Relaxed structures from a DFT study of an N vacancy near the interface of SiO2 on the polar faces of Al0.25Ga0.75N

They can include metastable forms and reference structures, such as a clean host or a free molecule. Learned potentials proposed many of the starting structures, and made any amorphous part.

A periodic cell (Al20Ga59H6N74O73Si33, charge -2, net moment 1 μB), relaxed in r2SCAN:
265
Lattice="11.4786 0 0 -0.4415 11.4701 0 0.8757 -0.6175 24.9292" pbc="T T T"
N 2.131 8.786 0.24
N 8.472 7.172 0.497
N 4.604 11.025 0.564
N 9.384 4.141 0.687
N 6.219 4.878 0.749
N 3.281 5.707 0.712
N 0.129 6.44 0.686
N 5.41 7.925 0.658
N 1.87 0.374 0.84
N 7.207 1.878 0.885
N 1.028 3.38 0.864
N 10.738 9.565 0.866
N 7.767 10.317 0.851
N 10.361 1.12 0.954
N 4.114 2.659 0.971
Ga 1.913 7.053 1.237
Ga 10.273 7.711 1.238
Ga 3.748 0.786 1.347
Ga 11.145 4.694 1.335
Ga 8.01 5.399 1.255
Ga 7.156 8.514 1.319
Ga 3.9 9.237 1.319
Al 1.077 10.016 1.287
Ga 6.741 0.052 1.38
Ga 8.992 2.377 1.424
Ga 2.787 3.969 1.44
Al 5.004 6.193 1.379
Al 0.599 1.628 1.463
Ga 5.891 3.151 1.511
Al 9.467 10.84 1.463
N 8.037 5.447 3.249
N 1.94 6.991 3.23
N 10.252 7.721 3.221
N 1.146 9.959 3.208
N 6.773 0.088 3.329
N 3.752 0.844 3.317
N 0.641 1.628 3.33
N 11.167 4.684 3.286
N 5.029 6.195 3.279
N 7.09 8.488 3.278
N 9.448 10.778 3.336
N 8.977 2.402 3.368
N 5.916 3.2 3.426
N 2.817 4.006 3.376
Al 2.635 8.756 3.729
Ga 1.986 0.301 3.877
Ga 10.332 1.115 3.928
Ga 4.126 2.639 3.949
Ga 1.041 3.434 3.936
Ga 9.396 4.211 3.922
Al 6.321 4.972 3.922
Al 3.269 5.787 3.895
Ga 0.169 6.489 3.861
Ga 8.482 7.235 3.888
Ga 10.825 9.491 3.861
Ga 7.639 10.268 3.929
Ga 7.202 1.856 3.975
Al 5.314 8.015 3.953
Ga 4.564 10.848 3.975
N 1.954 0.348 5.838
N 6.341 4.968 5.83
N 3.248 5.763 5.819
N 2.428 8.745 5.815
N 10.79 9.515 5.82
N 10.331 1.118 5.874
N 7.213 1.85 5.924
N 4.124 2.666 5.904
N 1.004 3.449 5.88
N 9.455 4.223 5.881
N 0.199 6.454 5.856
N 8.539 7.249 5.854
N 5.464 8.002 5.872
N 7.635 10.314 5.902
N 4.628 11.069 6.02
Ga 2.791 3.973 6.443
Al 11.198 4.705 6.446
Al 1.948 7.007 6.396
Ga 10.321 7.743 6.442
Al 4.165 9.275 6.403
Ga 1.093 10.019 6.42
Ga 9.447 10.781 6.439
Al 6.787 0.106 6.514
Ga 3.715 0.859 6.492
Ga 0.632 1.624 6.458
Ga 8.997 2.408 6.453
Ga 5.91 3.187 6.49
Ga 8.091 5.47 6.514
Ga 5.025 6.24 6.517
Ga 7.203 8.509 6.52
N 11.198 4.672 8.342
N 1.944 6.962 8.329
N 6.799 0.12 8.42
N 0.658 1.588 8.417
N 8.995 2.396 8.385
N 2.822 3.925 8.398
N 10.29 7.771 8.406
N 4.201 9.231 8.371
N 1.08 10.099 8.42
N 9.457 10.775 8.393
N 3.675 0.903 8.472
N 5.88 3.232 8.462
N 8.05 5.448 8.483
N 5.077 6.241 8.527
N 7.162 8.486 8.497
Al 4.129 2.687 8.946
Ga 0.135 6.468 8.927
Ga 2.405 8.77 8.883
Al 1.958 0.372 9.027
Ga 10.324 1.111 8.965
Ga 7.228 1.92 9.033
Ga 1.047 3.397 9.03
Ga 9.433 4.173 9.019
Ga 3.289 5.687 9.026
Ga 10.797 9.537 9.046
Ga 7.681 10.287 9.011
Ga 4.58 11.042 8.989
Al 6.336 4.952 9.143
Ga 8.535 7.242 9.111
Al 5.438 8.012 9.143
N 4.099 2.735 10.795
N 2.377 8.694 10.839
N 10.313 1.127 10.882
N 9.45 4.109 10.941
N 0.167 6.491 10.864
N 7.708 10.294 10.938
N 1.983 0.386 10.991
N 7.273 1.922 10.989
N 1.008 3.313 10.989
N 3.217 5.724 11.031
N 4.547 11.023 11.013
N 6.332 4.935 11.114
Al 1.892 6.96 11.149
N 8.555 7.242 11.062
N 10.834 9.573 11.065
N 5.36 8.081 11.157
Ga 3.796 0.985 11.429
Ga 6.801 0.12 11.521
Ga 11.217 4.68 11.518
Ga 1.181 10.042 11.524
Ga 9.45 10.834 11.505
Al 0.56 1.546 11.561
Al 9.034 2.374 11.562
Ga 5.837 3.085 11.594
Al 3.958 9.336 11.649
Ga 2.761 3.897 11.663
Ga 8.176 5.409 11.67
Ga 10.35 7.741 11.739
Ga 7.235 8.541 11.69
Ga 4.989 6.221 11.8
O 5.134 2.013 13.054
O 2.721 9.715 13.108
O 11.727 0.975 13.189
H 2.801 3.788 13.184
O 6.954 -0.071 13.297
O 9.319 2.14 13.262
O 11.397 5.139 13.267
H 10.568 7.859 13.252
O 8.7 5.257 13.396
O 7.55 8.912 13.466
O 4.999 6.055 13.639
O 9.102 11.045 13.771
Si 10.308 1.087 13.965
Si 7.522 10.41 14.041
Si 10.095 5.243 14.194
Si 5.246 2.287 14.654
O 3.305 7.708 14.699
Si 3.022 9.288 14.687
O 6.41 3.439 14.806
O 4.39 10.083 14.943
Si 4.167 6.359 14.982
O 3.763 2.712 15.156
O 10.178 4.017 15.245
O 10.107 6.56 15.183
O 3.021 5.23 15.258
O 10.643 1.468 15.503
O 5.661 1.038 15.586
O 6.941 10.471 15.565
O 1.18 3.237 15.691
Si 2.718 3.743 15.825
O 1.861 9.562 15.786
O 7.773 5.588 15.921
Si 5.405 10.933 15.869
Si 11.091 2.958 16.018
Si 7.151 4.073 16.103
Si 8.964 6.673 16.302
O 5.079 6.562 16.352
O 8.627 8.265 16.533
O 10.89 9.679 16.628
O 8.169 3.003 16.764
Si 0.943 9.405 17.131
O 5.961 4.257 17.195
O 3.012 3.77 17.394
Si 9.455 9.405 17.357
O 4.942 10.574 17.366
O 10.658 3.063 17.591
O 8.586 10.75 17.649
Si 5.607 5.758 17.693
O 9.489 6.188 17.757
O 1.031 7.939 17.867
Si 9.104 2.968 18.1
O 1.416 10.555 18.192
O 6.936 6.283 18.512
Si 3.132 4.611 18.748
O 4.394 5.635 18.742
O 9.875 8.919 18.847
Si 5.383 -0.442 18.919
O 8.923 1.591 18.904
O 1.82 5.545 18.913
Si 8.453 5.792 18.943
Si 8.475 0.048 18.993
O 4.469 0.895 19.077
O 8.613 4.176 19.079
O 6.899 -0.012 19.205
Si 1.364 7.068 19.23
Si 1.679 -0.36 19.724
O 3.377 3.44 19.82
O 4.463 9.731 19.781
O 2.095 1.188 19.939
O 2.608 7.826 19.914
Si 3.585 1.855 20.071
O 11.18 10.895 20.141
O 11.572 6.872 20.234
Si 9.965 9.841 20.193
O 8.917 6.521 20.295
O 8.654 10.766 20.286
Si 3.261 9.096 20.682
O 2.141 10.261 20.745
Si 10.211 7.122 21.079
O 10.103 8.721 21.323
O 4.372 1.873 21.467
O 5.76 -0.297 22.093
O 3.566 8.602 22.19
Si 5.249 1.132 22.595
O 10.095 6.445 22.568
O 1.382 7.323 23.071
O 6.153 8.614 23.09
O 6.464 1.903 23.345
O 5.297 4.103 23.252
O 11.457 4.261 23.276
O 2.726 4.755 23.326
O 10.187 1.899 23.38
O 8.756 4.07 23.372
O 7.404 6.249 23.377
O 1.529 0.922 23.526
O 4.717 6.559 23.489
Si 2.532 8.382 23.46
O 1.926 9.914 23.525
O 7.746 10.885 23.547
O 8.754 8.331 23.555
Ga 5.994 10.333 23.554
O 10.324 10.354 23.616
O 4.096 0.677 23.707
Ga 6.991 3.693 23.744
Ga 1.142 5.597 23.664
Si 8.945 6.746 23.689
Si 10.188 3.444 23.8
Si 4.19 5.064 23.846
Si 6.145 7.237 23.829
Ga 11.271 0.589 23.912
Si 2.694 -0.054 24.017
Si 8.852 9.857 24.012
H 8.043 1.226 24.789
H 1.935 2.742 24.768
H 11.562 9.048 24.775
H 5.064 2.077 24.886

A periodic cell (Al20Ga59H6N74O73Si33, charge +3), relaxed in r2SCAN:
265
Lattice="11.4786 0 0 -0.4415 11.4701 0 0.8757 -0.6175 24.9292" pbc="T T T"
N 2.279 8.832 0.279
N 8.502 7.191 0.449
Ga 4.124 9.378 0.471
N 9.416 4.15 0.648
N 5.449 7.906 0.603
N 6.255 4.87 0.708
N 3.325 5.731 0.669
N 0.179 6.45 0.655
N 1.919 0.403 0.843
N 7.226 1.858 0.837
N 1.065 3.399 0.824
N 10.778 9.564 0.844
N 7.791 10.354 0.803
N 10.415 1.139 0.902
N 4.136 2.653 0.92
Ga 8.046 5.397 1.208
Ga 1.947 7.033 1.179
Ga 10.318 7.711 1.195
Al 1.085 10.066 1.235
Ga 11.175 4.698 1.292
Al 5.045 6.167 1.323
Ga 7.226 8.531 1.259
N 4.564 10.921 1.321
Ga 6.802 0.065 1.412
Ga 3.718 0.844 1.427
Al 0.629 1.66 1.437
Ga 9.032 2.383 1.363
Ga 2.816 3.982 1.388
Al 9.514 10.874 1.416
Ga 5.918 3.145 1.468
N 11.204 4.704 3.245
N 8.065 5.472 3.214
N 5.052 6.228 3.248
N 2.025 7.059 3.199
N 10.324 7.743 3.185
N 7.211 8.519 3.225
N 1.137 10.025 3.173
N 0.654 1.666 3.304
N 9.022 2.441 3.312
N 2.83 4.061 3.327
N 9.463 10.826 3.29
N 6.893 0.158 3.356
N 3.686 0.978 3.376
N 5.932 3.203 3.385
Ga 1.943 0.374 3.938
Ga 10.355 1.159 3.932
Ga 1.061 3.458 3.941
Ga 9.435 4.23 3.916
Al 6.377 4.936 3.91
Al 3.292 5.788 3.911
Ga 0.164 6.461 3.866
Ga 8.605 7.217 3.89
Ga 10.755 9.538 3.864
Ga 5.127 -0.076 3.959
Ga 7.298 1.953 4.001
Ga 4.127 2.769 3.992
Al 5.774 7.722 4.028
Al 2.025 8.688 4.03
Ga 7.713 10.304 3.966
N 6.353 5.005 5.8
N 3.262 5.787 5.804
N 0.22 6.479 5.829
N 8.552 7.272 5.835
N 5.451 8.046 5.79
N 2.421 8.762 5.817
N 10.808 9.535 5.803
N 4.625 11.037 5.847
N 1.948 0.365 5.856
N 10.343 1.139 5.86
N 7.221 1.876 5.918
N 4.143 2.695 5.911
N 1.021 3.472 5.868
N 9.471 4.242 5.859
N 7.661 10.327 5.897
Al 6.814 0.12 6.516
Ga 3.703 0.887 6.514
Ga 0.628 1.662 6.512
Ga 9.017 2.429 6.491
Ga 5.929 3.218 6.532
Ga 2.794 3.989 6.494
Al 11.209 4.718 6.471
Ga 8.112 5.483 6.538
Al 1.952 6.975 6.469
Ga 10.336 7.768 6.489
Al 4.17 9.288 6.457
Ga 1.053 10.086 6.53
Ga 9.47 10.816 6.488
Ga 5.025 6.234 6.56
Ga 7.242 8.541 6.563
N 11.207 4.696 8.346
N 1.951 6.982 8.335
N 6.782 0.128 8.392
N 3.696 0.909 8.444
N 0.673 1.602 8.438
N 9.004 2.406 8.395
N 2.827 3.948 8.411
N 10.305 7.794 8.422
N 4.202 9.256 8.353
N 9.469 10.787 8.406
N 5.891 3.255 8.464
N 8.058 5.468 8.477
N 5.08 6.267 8.516
N 7.161 8.502 8.489
N 1.09 10.117 8.456
Ga 10.334 1.124 9.021
Al 4.138 2.704 8.974
Ga 0.142 6.484 8.99
Ga 2.406 8.776 8.957
Ga 7.688 10.311 9.049
Al 1.982 0.399 9.101
Ga 7.233 1.933 9.063
Ga 1.048 3.416 9.081
Ga 9.443 4.188 9.052
Ga 3.288 5.707 9.085
Ga 8.546 7.255 9.147
Ga 10.799 9.558 9.139
Ga 4.582 11.067 9.066
Al 6.347 4.973 9.175
Al 5.441 8.033 9.185
N 4.101 2.753 10.797
N 10.317 1.134 10.911
N 0.175 6.507 10.904
N 2.382 8.702 10.871
N 2.017 0.413 11.034
N 7.27 1.933 11.002
N 1.006 3.325 11.013
N 9.45 4.121 10.951
N 3.217 5.744 11.046
N 7.716 10.309 10.952
N 4.548 11.042 11.034
N 6.332 4.953 11.12
N 8.558 7.259 11.076
N 10.849 9.597 11.119
N 5.359 8.095 11.16
Al 1.892 6.976 11.258
Ga 6.81 0.129 11.559
Ga 3.832 1.033 11.574
Al 0.566 1.552 11.609
Al 9.039 2.387 11.596
Ga 5.831 3.101 11.607
Ga 11.212 4.686 11.566
Ga 1.205 10.074 11.639
Ga 9.452 10.85 11.611
Ga 2.764 3.91 11.688
Ga 8.177 5.421 11.699
Ga 7.234 8.555 11.719
Al 3.96 9.355 11.683
Ga 4.988 6.23 11.844
Ga 10.349 7.757 11.795
O 5.045 1.946 13.028
O 2.639 9.763 13.11
O 11.712 0.927 13.209
H 2.812 3.811 13.204
O 6.94 -0.062 13.325
O 9.323 2.13 13.281
O 11.39 5.135 13.303
H 10.555 7.865 13.307
O 8.694 5.226 13.404
O 7.52 8.912 13.487
O 4.962 6.017 13.659
O 9.079 11.03 13.762
Si 10.298 1.073 14
Si 7.486 10.404 14.082
Si 10.079 5.215 14.23
Si 5.165 2.249 14.648
O 3.213 7.666 14.589
Si 2.975 9.255 14.675
O 6.351 3.38 14.763
O 4.392 9.987 14.86
Si 4.097 6.342 14.986
O 3.686 2.693 15.121
O 10.071 6.535 15.203
O 10.136 3.98 15.264
O 2.97 5.206 15.297
O 10.615 1.434 15.536
O 5.559 0.987 15.556
O 6.88 10.463 15.598
O 1.125 3.221 15.738
O 1.868 9.55 15.81
Si 5.317 10.887 15.838
Si 2.666 3.712 15.853
O 7.714 5.556 15.895
Si 11.041 2.931 16.062
Si 7.081 4.044 16.067
Si 8.901 6.636 16.297
O 4.99 6.594 16.358
O 8.57 8.233 16.519
O 10.873 9.599 16.592
O 8.083 2.976 16.761
O 5.87 4.256 17.13
Si 0.917 9.367 17.122
Si 9.437 9.353 17.315
O 4.72 10.556 17.302
O 2.995 3.684 17.418
O 10.572 3.021 17.623
O 8.623 10.731 17.616
Si 5.532 5.745 17.67
O 9.412 6.153 17.762
O 1.042 7.903 17.857
Si 9.011 2.931 18.101
O 1.325 10.519 18.215
O 6.86 6.254 18.512
O 4.339 5.593 18.744
Si 5.269 -0.467 18.846
Si 3.092 4.554 18.752
O 9.841 8.876 18.824
Si 8.4 -0.002 18.908
O 8.808 1.546 18.912
O 1.766 5.477 18.909
Si 8.369 5.744 18.931
O 6.825 -0.147 19.035
O 8.519 4.133 19.093
O 4.431 0.889 19.156
Si 1.334 7.005 19.194
Si 1.562 -0.39 19.729
O 4.36 9.708 19.748
O 3.324 3.412 19.872
O 2.018 1.139 19.979
O 2.561 7.731 19.965
Si 3.492 1.828 20.109
Si 9.87 9.812 20.148
O 11.534 6.865 20.206
O 11.05 10.905 20.156
O 8.849 6.471 20.303
O 8.485 10.662 20.261
Si 3.155 9.066 20.622
O 1.996 10.182 20.76
Si 10.165 7.108 20.998
O 9.992 8.7 21.302
O 5.877 -0.152 21.636
O 4.186 1.813 21.588
O 3.578 8.669 22.17
Ga 6.502 10.229 22.449
Si 5.264 1.075 22.508
O 10.15 6.471 22.54
O 1.444 7.313 23.141
O 5.36 4.096 23.234
O 11.491 4.245 23.245
O 7.465 6.283 23.247
O 6.463 1.83 23.296
O 8.78 4.037 23.342
O 2.772 4.749 23.299
O 10.245 1.866 23.374
O 4.781 6.563 23.407
Si 2.568 8.395 23.422
O 5.988 8.769 23.427
O 7.864 10.864 23.362
O 1.684 0.927 23.505
O 8.683 8.348 23.532
Ga 1.175 5.566 23.601
Si 9.01 6.762 23.631
O 1.888 9.864 23.634
O 10.423 10.336 23.643
O 4.328 0.297 23.664
Ga 7.035 3.608 23.669
Ga 11.402 0.595 23.845
Si 10.224 3.423 23.753
Si 4.239 5.057 23.782
Si 6.223 7.184 23.754
Si 2.796 -0.1 24.002
Si 8.944 9.859 23.981
H 8.048 1.204 24.741
H 1.97 2.752 24.728
H 5.102 2.025 24.833
H 11.599 9.055 24.752

A periodic cell (Al20Ga59H6N74O73Si33, charge +2, net moment 1 μB), relaxed in r2SCAN:
265
Lattice="11.4786 0 0 -0.4415 11.4701 0 0.8757 -0.6175 24.9292" pbc="T T T"
N 2.275 8.831 0.296
N 8.499 7.194 0.458
Ga 4.116 9.372 0.519
N 5.444 7.913 0.603
N 9.415 4.154 0.66
N 6.25 4.88 0.717
N 3.317 5.732 0.68
N 0.176 6.452 0.671
N 1.914 0.405 0.844
N 7.232 1.876 0.848
N 1.058 3.4 0.836
N 7.798 10.357 0.804
N 10.41 1.139 0.913
N 4.133 2.666 0.928
N 10.781 9.565 0.852
N 4.588 11.004 1.101
Ga 8.042 5.401 1.226
Ga 1.942 7.032 1.211
Ga 10.313 7.714 1.218
Ga 11.171 4.701 1.316
Al 5.036 6.175 1.341
Ga 7.221 8.538 1.276
Al 1.085 10.066 1.26
Ga 6.8 0.075 1.401
Ga 3.726 0.848 1.418
Al 0.627 1.658 1.447
Ga 9.031 2.387 1.383
Ga 2.811 3.981 1.404
Al 9.515 10.871 1.432
Ga 5.914 3.153 1.483
N 8.058 5.468 3.221
N 2.017 7.055 3.218
N 10.303 7.738 3.198
N 7.182 8.515 3.233
N 1.149 10.006 3.187
N 0.651 1.659 3.312
N 9.004 2.426 3.329
N 2.832 4.037 3.34
N 11.199 4.707 3.263
N 5.037 6.244 3.256
N 9.469 10.812 3.302
N 6.846 0.123 3.351
N 3.71 0.921 3.37
N 5.927 3.215 3.396
Ga 1.951 0.359 3.93
Ga 10.349 1.148 3.937
Ga 1.056 3.453 3.946
Ga 9.422 4.226 3.921
Al 6.358 4.968 3.919
Al 3.286 5.776 3.911
Ga 0.173 6.484 3.875
Ga 8.561 7.225 3.894
Ga 10.787 9.52 3.87
Ga 7.258 1.921 3.996
Ga 4.136 2.72 3.988
Al 5.594 7.878 3.971
Al 2.247 8.741 3.979
Ga 7.703 10.297 3.957
Ga 4.635 11.187 3.951
N 6.347 4.994 5.81
N 3.256 5.78 5.807
N 0.213 6.47 5.839
N 8.548 7.265 5.842
N 5.449 8.036 5.809
N 2.418 8.755 5.835
N 10.801 9.529 5.811
N 1.947 0.356 5.854
N 10.339 1.132 5.866
N 7.215 1.866 5.919
N 4.137 2.683 5.911
N 1.016 3.464 5.874
N 9.465 4.235 5.865
N 7.653 10.321 5.896
N 4.623 11.032 5.89
Al 6.803 0.111 6.513
Ga 3.707 0.872 6.51
Ga 0.629 1.65 6.504
Ga 9.008 2.42 6.482
Ga 5.923 3.209 6.523
Ga 2.793 3.982 6.485
Al 11.204 4.713 6.467
Ga 8.104 5.479 6.534
Ga 5.027 6.24 6.546
Al 1.946 6.981 6.457
Ga 10.33 7.76 6.481
Ga 7.226 8.527 6.548
Al 4.167 9.278 6.467
Ga 1.059 10.065 6.511
Ga 9.462 10.804 6.48
N 11.203 4.687 8.346
N 1.946 6.974 8.336
N 6.781 0.122 8.397
N 3.691 0.903 8.449
N 0.669 1.595 8.436
N 8.999 2.4 8.392
N 2.825 3.939 8.408
N 10.3 7.787 8.421
N 4.199 9.248 8.37
N 9.464 10.781 8.405
N 5.886 3.246 8.463
N 8.055 5.461 8.478
N 5.077 6.259 8.516
N 7.157 8.496 8.488
N 1.086 10.11 8.451
Ga 2.401 8.77 8.947
Ga 10.329 1.118 9.01
Al 4.133 2.695 8.966
Ga 9.438 4.181 9.044
Ga 0.138 6.477 8.978
Ga 7.683 10.301 9.04
Al 1.977 0.39 9.089
Ga 7.229 1.925 9.055
Ga 1.046 3.408 9.07
Ga 3.287 5.7 9.07
Ga 8.54 7.251 9.139
Ga 10.797 9.551 9.122
Ga 4.579 11.06 9.058
Al 6.342 4.966 9.165
Al 5.439 8.024 9.179
N 4.098 2.746 10.794
N 10.315 1.129 10.905
N 9.448 4.115 10.948
N 0.171 6.5 10.897
N 2.378 8.696 10.868
N 2.011 0.406 11.029
N 7.268 1.927 10.999
N 1.005 3.319 11.008
N 3.215 5.736 11.041
N 7.712 10.303 10.95
N 4.546 11.036 11.034
N 6.329 4.946 11.117
N 8.555 7.254 11.073
N 10.846 9.59 11.11
Al 1.89 6.968 11.236
N 5.357 8.088 11.162
Ga 6.807 0.124 11.554
Ga 3.826 1.024 11.557
Al 0.564 1.547 11.6
Al 9.035 2.381 11.588
Ga 5.83 3.095 11.597
Ga 11.21 4.681 11.554
Ga 1.2 10.066 11.623
Ga 9.45 10.844 11.587
Ga 2.762 3.904 11.68
Ga 8.174 5.416 11.69
Ga 7.232 8.55 11.716
Al 3.958 9.348 11.673
Ga 4.986 6.224 11.833
Ga 10.347 7.751 11.782
O 5.051 1.949 13.029
O 2.643 9.759 13.108
O 11.712 0.933 13.206
H 2.811 3.807 13.197
O 6.943 -0.059 13.323
O 9.319 2.129 13.277
O 11.388 5.128 13.296
H 10.552 7.86 13.296
O 8.69 5.23 13.402
O 7.517 8.912 13.486
O 4.965 6.018 13.654
O 9.08 11.029 13.77
Si 10.296 1.071 13.992
Si 7.489 10.405 14.077
Si 10.078 5.215 14.219
Si 5.172 2.252 14.643
O 3.226 7.673 14.599
Si 2.981 9.26 14.67
O 6.356 3.386 14.765
O 4.392 10.001 14.863
Si 4.105 6.345 14.98
O 3.694 2.697 15.122
O 10.076 6.534 15.197
O 10.136 3.984 15.26
O 2.973 5.213 15.291
O 10.617 1.438 15.53
O 5.567 0.995 15.561
O 6.884 10.464 15.595
O 1.13 3.224 15.728
Si 2.67 3.718 15.843
O 1.873 9.552 15.808
Si 5.324 10.894 15.839
O 7.718 5.562 15.896
Si 11.045 2.934 16.051
Si 7.087 4.048 16.066
Si 8.909 6.639 16.292
O 5.001 6.592 16.353
O 8.581 8.237 16.515
O 10.882 9.607 16.589
O 8.091 2.981 16.757
O 5.88 4.258 17.134
Si 0.925 9.372 17.122
Si 9.446 9.359 17.311
O 4.735 10.557 17.306
O 2.994 3.698 17.41
O 10.581 3.027 17.615
O 8.629 10.737 17.606
Si 5.542 5.749 17.667
O 9.42 6.158 17.757
O 1.044 7.908 17.858
Si 9.021 2.937 18.095
O 1.34 10.524 18.21
O 6.869 6.259 18.509
Si 3.096 4.564 18.746
O 4.344 5.603 18.738
O 9.852 8.884 18.818
Si 5.282 -0.467 18.852
Si 8.413 0.003 18.905
O 8.819 1.553 18.902
O 1.772 5.488 18.908
Si 8.379 5.751 18.929
O 6.838 -0.141 19.038
O 8.529 4.139 19.087
O 4.441 0.891 19.15
Si 1.337 7.015 19.2
Si 1.58 -0.384 19.726
O 4.374 9.708 19.752
O 3.333 3.418 19.858
O 2.031 1.149 19.968
O 2.565 7.744 19.963
Si 3.507 1.836 20.103
Si 9.885 9.817 20.145
O 11.538 6.868 20.209
O 11.07 10.906 20.15
O 8.857 6.478 20.298
O 8.511 10.677 20.25
Si 3.169 9.071 20.633
O 2.018 10.197 20.758
Si 10.169 7.11 21.009
O 10.004 8.705 21.297
O 4.207 1.838 21.572
O 5.876 -0.143 21.652
O 3.58 8.665 22.176
Si 5.263 1.092 22.515
O 10.143 6.472 22.543
Ga 6.482 10.244 22.501
O 1.455 7.309 23.148
O 5.355 4.096 23.244
O 6.466 1.84 23.3
O 11.484 4.257 23.254
O 2.768 4.741 23.307
O 7.465 6.278 23.26
O 10.249 1.874 23.377
O 8.778 4.036 23.351
O 4.772 6.558 23.417
Si 2.576 8.395 23.439
O 6 8.741 23.373
O 7.88 10.871 23.359
O 1.67 0.926 23.504
O 8.695 8.349 23.53
Ga 1.178 5.566 23.629
Si 9.007 6.764 23.644
O 1.897 9.866 23.626
O 10.429 10.337 23.638
O 4.302 0.335 23.651
Ga 7.032 3.618 23.693
Si 10.222 3.428 23.769
Si 4.232 5.053 23.8
Si 6.217 7.181 23.755
Ga 11.392 0.597 23.863
Si 2.786 -0.095 24.007
Si 8.951 9.859 23.986
H 1.961 2.758 24.739
H 8.054 1.222 24.753
H 5.097 2.039 24.841
H 11.606 9.054 24.761
